First-principles data

Within HSE03, Mg1 Pb2 S2 Se1(11-20) surface [P3m1, no. 156] (8.1 Å film) is found to have an electron affinity of 3.0 eV. Within HISS, a (100)-oriented film of Cu1 Ir1 (about 11 Å thick ({111} on the underlying cubic axes), with Ag for the outermost Cu) is found to have a work function of 5.1 eV. Within HSE06, Hg3 S4 Zn1 [Cm, no. 8] is found to have a shortest distance between two atoms of 2.350 Å. Within r2SCAN, a neutral Au vacancy (site 2 of 4) in Mg2MnAu9 [P4/mmm] (24-atom cell, from the pure elements) is found to have a formation energy of 0.6 eV. The (100) surface of Mg2Zn3S4Se [I-4m2] (7.8 Å film) was studied in HSE12, where its ionization potential equals 6.9 eV. A neutral V vacancy in BaV2F6 [P-31m] (27-atom cell) was studied in HSE12 (remark: not the ground state), where its net spin moment of the cell equals 13 μB and its largest spin moment on one atom equals 2.417 μB. Within r²SCAN+D4, the Al_i^{0} defect in Al1 As3 In7 Sb5 [P3m1, no. 156] (48-atom cell, from the pure elements) (remark: doubtful) is found to have a formation energy of 2.0 eV. The Co_Cu defect in Cu2 Mg1 Se4 Si1 [Pmn2_1, no. 31] (1 in 8) was studied in HSE06, where its lattice constant a equals 7.975 Å, its lattice constant b equals 6.842 Å, its lattice constant c equals 6.551 Å, its mean distance from the doped site to its 4 nearest neighbours equals 2.455 Å and its change in volume per atom equals 0.178 %. Within r2SCAN, Mg2Pd3AuZn10 [Cm] is found to have a density of 8.325 g/cm³, a mean distance to the nearest neighbour of 2.611 Å, a lattice constant a of 10.37 Å, a lattice constant b of 8.497 Å, a lattice constant c of 5.743 Å and a β of the conventional cell of 106.2 °. Br5 Cs2 O1 W1 [I4mm, no. 107] was studied in r2SCAN (remark: doubtful: the average over energy may be far from the value at the Fermi level itself, and can even change the other way), where its density of states within about 0.4 eV of the Fermi level equals 0.286 states/eV per atom. Er3 Ga1 O1 [Pm-3m, no. 221] was studied in PBEsol, where its magnetic moment equals 1.4 μB/atom. Within rVV10, the N_O defect (next to 1 W) in Ba2 Mo1 O8 W1 [I-4, no. 82] (1 in 16) is found to have a net spin moment of the cell of 1 μB and a largest spin moment on one atom of 0.487 μB.